| crystal | symmetry | system | functional | remark | result |
|---|---|---|---|---|---|
| scheelite-type calcium molybdate | I41/a, tetragonal | (001)-plane biaxial strain: +1% | SCAN | - | E(ε) − E(0) 1.351 meV atom⁻¹; average in-plane stress (tensile positive) 1.809 GPa |
| indium monosulfide (InS) | R3m, rhombohedral | (0001)-plane biaxial strain: -2.4% | rev-vdW-DF2 | - | E(ε) − E(0) 9.257 meV atom⁻¹; average in-plane stress (tensile positive) -2.320 GPa |
| As2Se3 | C2/m | +1.5% uniaxial strain along [100] | PET-OMat-S+D3(BJ) (machine-learned potential) | - | E(ε) − E(0) 0.661 meV atom⁻¹; uniaxial stress (tension positive) 0.570 GPa |
| SrMgAl4 | P6/mmm, hexagonal | -1% strain applied along the [11-20] axis | mBEEF | doubtful: the k-mesh, or the interpolation on it, may be too coarse | E(ε) − E(0) 0.034 meV atom⁻¹; uniaxial stress (tension positive) -0.498 GPa |
| SrPb3S4 | R-3m, rhombohedral | -1% strain applied along the [1-100] axis | r²SCAN+rVV10 | - | E(ε) − E(0) 0.538 meV atom⁻¹; uniaxial stress (tension positive) -0.643 GPa |
| YScGe2O7 | C2 | -1.6% biaxial strain in the (001) plane | r²SCAN+D3(BJ)-ATM | - | E(ε) − E(0) 4.222 meV atom⁻¹; average in-plane stress (tensile positive) -3.283 GPa |
| ordered YSc0.5In0.5N2 | Pmm2, orthorhombic | -3.6% [001] uniaxial strain, lateral dimensions fixed | MACE-MPA-0+D3(BJ) (machine-learned potential) | - | E(ε) − E(0) 19.55 meV atom⁻¹; uniaxial stress (tension positive) -13.38 GPa |
| B2AsN | P-4m2, tetragonal | (001)-plane biaxial strain: +1% | rev-vdW-DF2 | - | E(ε) − E(0) 2.591 meV atom⁻¹; average in-plane stress (tensile positive) 4.131 GPa |
| L12-ordered CoPt3 | - | applied [110]–[001] shear of +1.2% | MEAM (force field) | - | E(ε) − E(0) 0.600 meV atom⁻¹; shear stress σs 1.117 GPa |
| ordered Cs0.5Rb0.5Te | Pmc21, orthorhombic | (001)-plane biaxial strain: -2% | r²SCAN | - | E(ε) − E(0) 2.686 meV atom⁻¹; average in-plane stress (tensile positive) -0.525 GPa |
| Li6S2Se | I4/mmm | -0.75% biaxial strain in the (001) plane | GGA-PBEsol | - | E(ε) − E(0) 0.503 meV atom⁻¹; average in-plane stress (tensile positive) -0.684 GPa |
| YGe3 | Cmcm | -1% uniaxial strain along [010] | CHGNet 0.3.0 (machine-learned potential) | - | E(ε) − E(0) 0.216 meV atom⁻¹; uniaxial stress (tension positive) -0.324 GPa |